Crystal; Space group; System; Theory; Result; observed
MgGe2O5; P-1; no spin; r²SCAN+U; ΔHf -2.21 eV/atom; -
AsCs3F9GaMn3; C222; -; r2SCAN; "maximum local magnetic moment 4.27 Bohr magnetons; net magnetization 0.00 T; energy gain of the FM state over the most stable alternative spin configuration -29.1 meV per magnetic atom"; -
In2O5W2; P21/c; -; r2SCAN; ΔHf -1.72 eV/atom; -
rutile SnO2; P42/mnm; no spin; r2SCAN; calculated minimum vertical gap between the valence and conduction bands 1.77 eV; SnO2 (rutile, P42/mnm): band gap 3.5 eV